First-principles data

| Crystal | System | Functional | Remark | Result |
|---|---|---|---|---|
| In-Ga-O in the amorphous phase (In:Ga at. ratio 1:2) | O atom (bonded to 1 In and 2 Ga; to 1 In and 3 Ga without the defect; 3.22 Å from the defect) at an O vacancy (charge 0; the missing O was bonded to 2 In and 1 Ga; nearest metals In at 1.6 Å, Ga at 1.8 Å, In at 2.7 Å, Ga at 3.0 Å and Ga at 3.3 Å) | DFT-r2SCAN | such values missed their lab check; a learned potential made the glass | electric quadrupole coupling constant C_Q of the O-17 nucleus -2.58 MHz; asymmetry parameter η of the electric field gradient tensor 0.74 |
| Ga-Zn-O in the amorphous phase (Ga:Zn at. ratio 2:1) | O atom (bonded to 3 Ga; 2.62 Å from the defect) at an O vacancy holding one H (charge -1; as H on metal; the missing O was bonded to 3 Ga; nearest metals Ga at 1.2 Å, Ga at 1.8 Å, Ga at 2.8 Å, Ga at 2.9 Å and Zn at 3.5 Å) | LAK on r2SCAN geometries | such values missed their lab check; a learned potential made the glass; metals trap two of the electrons | electric quadrupole coupling constant C_Q of the O-17 nucleus 4.85 MHz |
| amorphous In-Ga-Zn oxide (In:Ga:Zn = 1:1:2) | O atom (bonded to 1 In and 2 Ga; 3.48 Å from the defect) at an O vacancy (charge 0; the missing O was bonded to 2 Ga and 1 Zn; nearest metals Zn at 1.5 Å, Ga at 1.8 Å, Ga at 2.1 Å, Zn at 3.1 Å and Zn at 3.3 Å) | HSE06 on r2SCAN geometries | such values missed their lab check; a learned potential made the glass; includes a lasting rearrangement of the glass | electric quadrupole coupling constant C_Q of the O-17 nucleus 5.75 MHz |
| In-Zn-O in the amorphous phase (In:Zn at. ratio 5:1) | O atom (bonded to 4 In; 3.40 Å from the defect) at an O vacancy holding one H (charge +1; as H on metal; the missing O was bonded to 4 In; nearest metals In at 2.1 Å, In at 2.2 Å, In at 2.2 Å, In at 2.4 Å and In at 3.8 Å) | HSE06 on r2SCAN geometries | such values missed their lab check; a learned potential made the glass; includes a lasting rearrangement of the glass | electric quadrupole coupling constant C_Q of the O-17 nucleus 2.63 MHz |
| amorphous InGaZnO4 | O atom (bonded to 3 In and 1 Ga; to 2 In and 1 Ga without the defect; 3.14 Å from the defect) at an O vacancy holding two H (charge 0; as one H on metal and a hydroxyl; the missing O was bonded to 3 In; nearest metals In at 2.0 Å, In at 2.2 Å, In at 2.3 Å, Zn at 3.0 Å and In at 3.2 Å) | LAK on r2SCAN geometries | such values missed their lab check; a learned potential made the glass; includes a lasting rearrangement of the glass; the sign means little, as η is near 1 | electric quadrupole coupling constant C_Q of the O-17 nucleus 1.86 MHz |
| In-Zn-O in the amorphous phase (In:Zn at. ratio 1:3) | O atom (neighbours Zn at 1.94 Å (which has 3 O), Zn at 2.01 Å (4 O), Zn at 2.02 Å (4 O), Zn at 2.15 Å (4 O); 1.52 Å from the defect) at an O vacancy (charge +2; the missing O was bonded to 4 Zn; nearest metals Zn at 1.8 Å, Zn at 1.9 Å, Zn at 2.0 Å, Zn at 2.1 Å and Zn at 3.0 Å) | DFT-r2SCAN | such values missed their lab check; a learned potential made the glass | electric quadrupole coupling constant C_Q of the O-17 nucleus 2.14 MHz; asymmetry parameter η of the electric field gradient tensor 0.35 |
| amorphous In-Zn oxide (In:Zn = 2:1) | O atom (bonded to 4 In; 2.89 Å from the defect) at interstitial H (charge -1; as H on metal; nearest metals In at 1.9 Å, In at 1.9 Å, In at 2.5 Å, In at 3.1 Å and In at 3.4 Å) | LAK on r2SCAN geometries | such values missed their lab check; a learned potential made the glass; the structure isn't a minimum in HSE06; usually not the lowest form at this charge; includes a lasting rearrangement of the glass | electric quadrupole coupling constant C_Q of the O-17 nucleus -1.95 MHz |
| amorphous oxide with a metal composition of In:Ga:Zn = 4:2:3 | O atom (bonded to 1 In and 3 Zn; 2.84 Å from the defect) at an O vacancy with one H 2.2 Å away (charge -1; as H on metal; the missing O was bonded to 1 In, 1 Ga and 2 Zn; the metals nearest to the vacant site are Zn at 1.4 Å, Ga at 1.5 Å, Zn at 2.0 Å, In at 2.4 Å and Zn at 3.4 Å) | HSE06 on r2SCAN geometries | such values missed their lab check; a learned potential made the glass; it may ionize in a larger cell; metals trap two of the electrons, and in HSE06 such forms are almost never as stable as charge +1 | electric quadrupole coupling constant C_Q of the O-17 nucleus 2.53 MHz |
| amorphous oxide with a metal composition of In:Ga:Zn = 2:1:3 | O atom (neighbours Ga at 1.87 Å (which has 4 O), Zn at 1.96 Å (4 O), In at 2.12 Å (5 O), Zn at 2.20 Å (5 O); 2.83 Å from the defect) at an O vacancy holding one H (charge +1; as H on metal; the missing O was bonded to 2 In and 1 Ga; nearest metals In at 2.1 Å, In at 2.3 Å, Ga at 2.7 Å, Zn at 3.0 Å and Ga at 3.2 Å) | DFT-r2SCAN | such values missed their lab check; a learned potential made the glass; includes a lasting rearrangement of the glass | electric quadrupole coupling constant C_Q of the O-17 nucleus -4.03 MHz; asymmetry parameter η of the electric field gradient tensor 0.82 |
| amorphous In-Ga-Zn oxide (In:Ga:Zn = 1:2:1) | O atom (bonded to 1 In, 2 Ga and 1 Zn; to 2 In, 1 Ga and 1 Zn without the defect; 2.36 Å from the defect) at an O vacancy with one H 3.9 Å away (charge -1; as H on metal; the missing O was bonded to 1 In and 2 Ga; the metals nearest to the vacant site are In at 1.4 Å, Ga at 1.7 Å, Zn at 2.2 Å, Ga at 2.8 Å and Zn at 3.6 Å) | DFT-r2SCAN | such values missed their lab check; a learned potential made the glass; metals trap two of the electrons, and in HSE06 such forms are almost never as stable as charge +1; the sign means little, as η is near 1 | electric quadrupole coupling constant C_Q of the O-17 nucleus -4.28 MHz; asymmetry parameter η of the electric field gradient tensor 0.98 |
| amorphous oxide with a metal composition of In:Ga:Zn = 2:3:1 | O atom (bonded to 1 In and 2 Ga; to 2 In and 2 Ga without the defect; 2.56 Å from the defect) at interstitial H (charge -1; as a hydroxyl; nearest metals Zn at 2.4 Å, In at 2.5 Å, In at 2.5 Å, Ga at 2.7 Å and Ga at 2.7 Å) | HSE06 on r2SCAN geometries | such values missed their lab check; a learned potential made the glass; metals trap two of the electrons, and in HSE06 such forms are almost never as stable as charge +1 | electric quadrupole coupling constant C_Q of the O-17 nucleus 3.61 MHz |
| In-Ga-O in the amorphous phase (In:Ga at. ratio 1:1) | O atom (bonded to 1 In and 2 Ga; 3.45 Å from the defect) at interstitial H (charge +1; as a hydroxyl; nearest metals In at 2.6 Å, In at 2.6 Å, In at 3.0 Å, In at 3.4 Å and In at 3.4 Å) | LAK on r2SCAN geometries | such values missed their lab check; a learned potential made the glass | electric quadrupole coupling constant C_Q of the O-17 nucleus 6.42 MHz |
| amorphous oxide with a metal composition of In:Ga:Zn = 3:1:1 | O atom (bonded to 1 In and 2 Ga at 1.85 to 2.21 Å), defect-free, melt-quenched sample 6 | LAK on r2SCAN geometries | such values missed their lab check; a learned potential made the glass | electric quadrupole coupling constant C_Q of the O-17 nucleus 3.18 MHz |
| amorphous oxide with a metal composition of In:Ga:Zn = 1:4:1 | O atom (bonded to 2 Ga and 1 Zn at 1.82 to 1.98 Å) (the lower in coupling of 2 such), defect-free, melt-quenched sample 3 | LAK on r2SCAN geometries | such values missed their lab check; a learned potential made the glass | electric quadrupole coupling constant C_Q of the O-17 nucleus 5.08 MHz |
| In-Ga-O in the amorphous phase (In:Ga at. ratio 2:1) | O atom (bonded to 4 In at 2.13 to 2.23 Å), defect-free, melt-quenched sample 7 | r2SCAN with semicore states | such values missed their lab check; a learned potential made the glass | electric quadrupole coupling constant C_Q of the O-17 nucleus -2.46 MHz |
| amorphous Ga2O3 | O atom (neighbours Ga at 1.88 Å (which has 4 O), Ga at 1.93 Å (4 O), Ga at 1.94 Å (5 O); 2.36 Å from the defect) at an O vacancy (charge 0; the missing O was bonded to 3 Ga; nearest metals Ga at 1.5 Å, Ga at 1.6 Å, Ga at 2.1 Å, Ga at 3.2 Å and Ga at 3.4 Å) | DFT-r2SCAN | such values missed their lab check; a learned potential made the glass | electric quadrupole coupling constant C_Q of the O-17 nucleus 5.08 MHz; asymmetry parameter η of the electric field gradient tensor 0.21 |
| In-Zn-O in the amorphous phase (In:Zn at. ratio 1:5) | O atom (bonded to 4 Zn; 3.15 Å from the defect) at an O vacancy (charge 0; the missing O was bonded to 4 Zn; nearest metals Zn at 1.7 Å, Zn at 1.8 Å, Zn at 1.9 Å, Zn at 2.1 Å and Zn at 3.2 Å) | LAK on r2SCAN geometries | such values missed their lab check; a learned potential made the glass; it may ionize in a larger cell | electric quadrupole coupling constant C_Q of the O-17 nucleus -2.96 MHz |
| amorphous Ga-Zn oxide (Ga:Zn = 1:2) | O atom (bonded to 1 Ga and 3 Zn; 2.53 Å from the defect) at interstitial H (charge -1; as H on metal; nearest metals Zn at 1.7 Å, Ga at 1.7 Å, Zn at 2.7 Å, Zn at 3.0 Å and Zn at 3.1 Å) | LAK on r2SCAN geometries | such values missed their lab check; a learned potential made the glass; usually not the lowest form at this charge | electric quadrupole coupling constant C_Q of the O-17 nucleus 1.90 MHz |
| Ga-Zn-O in the amorphous phase (Ga:Zn at. ratio 5:1) | O atom (bonded to 2 Ga and 1 Zn at 1.80 to 2.05 Å), defect-free, melt-quenched sample 6 | r2SCAN with semicore states | such values missed their lab check; a learned potential made the glass; the sign means little, as η is near 1 | electric quadrupole coupling constant C_Q of the O-17 nucleus 5.44 MHz |
| amorphous In-Ga-Zn oxide (In:Ga:Zn = 4:1:1) | O atom (neighbours Ga at 1.83 Å (which has 4 O), Zn at 1.95 Å (4 O), In at 2.08 Å (6 O); 1.52 Å from the defect) at an O vacancy (charge +2; the missing O was bonded to 2 In and 1 Ga; nearest metals Ga at 2.2 Å, In at 2.3 Å, In at 2.4 Å, Zn at 3.0 Å and In at 3.0 Å) | HSE06 on r2SCAN geometries | such values missed their lab check; a learned potential made the glass; includes a lasting rearrangement of the glass | electric quadrupole coupling constant C_Q of the O-17 nucleus 4.91 MHz; asymmetry parameter η of the electric field gradient tensor 0.35 |
| amorphous Ga-Zn oxide (Ga:Zn = 1:5) | O atom (bonded to 4 Zn at 1.91 to 2.03 Å), defect-free, quenched sample 3 | r2SCAN with semicore states | such values missed their lab check; a learned potential made the glass; the sign means little, as η is near 1 | electric quadrupole coupling constant C_Q of the O-17 nucleus 2.12 MHz |
| In-Ga-O in the amorphous phase (In:Ga at. ratio 1:5) | O atom (bonded to 2 In and 1 Ga at 1.80 to 2.14 Å), defect-free, melt-quenched sample 5 | r2SCAN with semicore states | such values missed their lab check; a learned potential made the glass | electric quadrupole coupling constant C_Q of the O-17 nucleus 5.22 MHz |
| amorphous oxide with a metal composition of In:Ga:Zn = 10:1:1 | O atom (bonded to 2 In, 1 Ga and 1 Zn; 3.15 Å from the defect) at interstitial H (charge +1; as a hydroxyl; nearest metals Zn at 2.5 Å, In at 2.8 Å, In at 2.9 Å, In at 2.9 Å and In at 3.0 Å) | HSE06 on r2SCAN geometries | such values missed their lab check; a learned potential made the glass | electric quadrupole coupling constant C_Q of the O-17 nucleus -2.29 MHz |
| In-Ga-O in the amorphous phase (In:Ga at. ratio 3:1) | O atom (bonded to 3 In and 1 Ga; 3.10 Å from the defect) at interstitial H (charge -1; as a hydroxyl; nearest metals Ga at 2.3 Å, In at 2.7 Å, In at 2.8 Å, In at 2.9 Å and In at 3.1 Å) | DFT-r2SCAN | such values missed their lab check; a learned potential made the glass; metals trap two of the electrons, and in HSE06 such forms are almost never as stable as charge +1; includes a lasting rearrangement of the glass; the sign means little, as η is near 1 | electric quadrupole coupling constant C_Q of the O-17 nucleus 2.66 MHz; asymmetry parameter η of the electric field gradient tensor 0.94 |
| amorphous oxide with a metal composition of In:Ga:Zn = 1:3:2 | O atom (bonded to 2 Ga and 2 Zn; to 1 Ga and 2 Zn without the defect; 2.85 Å from the defect) at an O vacancy holding one H (charge -1; as H on metal; the missing O was bonded to 2 Ga and 2 Zn; nearest metals Ga at 1.8 Å, Zn at 2.2 Å, Ga at 2.4 Å, Zn at 3.3 Å and Ga at 3.6 Å) | LAK on r2SCAN geometries | such values missed their lab check; a learned potential made the glass; metals trap two of the electrons, and in HSE06 such forms are almost never as stable as charge +1 | electric quadrupole coupling constant C_Q of the O-17 nucleus 1.21 MHz |
| amorphous oxide with a metal composition of In:Ga:Zn = 5:1:3 | O atom (bonded to 2 In and 2 Zn; 2.52 Å from the defect) at interstitial H (charge +1; as a hydroxyl; nearest metals In at 2.5 Å, In at 2.6 Å, Zn at 2.6 Å, In at 2.7 Å and Zn at 2.7 Å) | HSE06 on r2SCAN geometries | such values missed their lab check; a learned potential made the glass | electric quadrupole coupling constant C_Q of the O-17 nucleus -2.12 MHz |
| In-Zn-O in the amorphous phase (In:Zn at. ratio 1:2) | O atom (bonded to 2 In and 2 Zn; 2.92 Å from the defect) at interstitial H (charge +1; as a hydroxyl; nearest metals Zn at 2.4 Å, Zn at 2.4 Å, Zn at 2.5 Å, Zn at 2.6 Å and In at 2.6 Å) | DFT-r2SCAN | such values missed their lab check; a learned potential made the glass; the sign means little, as η is near 1 | electric quadrupole coupling constant C_Q of the O-17 nucleus -2.65 MHz; asymmetry parameter η of the electric field gradient tensor 0.93 |
| amorphous oxide with a metal composition of In:Ga:Zn = 2:1:2 | O atom (bonded to 2 Ga and 1 Zn; 1.76 Å from the defect) at an O vacancy holding two H (charge +2; as one H on metal and a hydroxyl; the missing O was bonded to 1 In, 1 Ga and 1 Zn; nearest metals Ga at 1.7 Å, In at 2.3 Å, Zn at 2.4 Å, In at 3.3 Å and Zn at 3.4 Å) | HSE06 on r2SCAN geometries | such values missed their lab check; a learned potential made the glass | electric quadrupole coupling constant C_Q of the O-17 nucleus 3.55 MHz |
| amorphous oxide with a metal composition of In:Ga:Zn = 2:1:1 | O atom (neighbours Ga at 1.91 Å (which has 5 O), Ga at 2.02 Å (4 O), In at 2.12 Å (6 O), In at 2.43 Å (7 O); 2.51 Å from the defect) at an O vacancy with one H 2.1 Å away (charge -1; as H on metal; the missing O was bonded to 2 Ga and 1 Zn; the metals nearest to the vacant site are Ga at 1.6 Å, Zn at 1.9 Å, Ga at 1.9 Å, Ga at 2.7 Å and Zn at 3.4 Å) | HSE06 on r2SCAN geometries | such values missed their lab check; a learned potential made the glass; it may ionize in a larger cell; metals trap two of the electrons, and in HSE06 such forms are almost never as stable as charge +1 | electric quadrupole coupling constant C_Q of the O-17 nucleus 3.13 MHz; asymmetry parameter η of the electric field gradient tensor 0.69 |
| Ga-Zn-O in the amorphous phase (Ga:Zn at. ratio 1:1) | O atom (bonded to 1 Ga and 3 Zn at 1.90 to 2.03 Å), defect-free, melt-quenched sample 7 | LAK on r2SCAN geometries | such values missed their lab check; a learned potential made the glass | electric quadrupole coupling constant C_Q of the O-17 nucleus -2.51 MHz |
| amorphous oxide with a metal composition of In:Ga:Zn = 3:2:1 | O atom (bonded to 2 Ga and 1 Zn; 2.55 Å from the defect) at an O vacancy with one H 2.9 Å away (charge -1; as H on metal; the missing O was bonded to 1 In, 1 Ga and 2 Zn; the metals nearest to the vacant site are Ga at 1.7 Å, In at 1.9 Å, Zn at 2.2 Å, Zn at 2.3 Å and In at 3.6 Å) | LAK on r2SCAN geometries | such values missed their lab check; a learned potential made the glass; it may ionize in a larger cell; metals trap two of the electrons, and in HSE06 such forms are almost never as stable as charge +1 | electric quadrupole coupling constant C_Q of the O-17 nucleus 5.40 MHz |
| amorphous-phase In2O3 | O atom (bonded to 4 In at 2.08 to 2.28 Å) (the lower in coupling of 2 such), defect-free, melt-quenched sample 7 | r2SCAN with semicore states | such values missed their lab check; a learned potential made the glass; the sign means little, as η is near 1 | electric quadrupole coupling constant C_Q of the O-17 nucleus -2.16 MHz |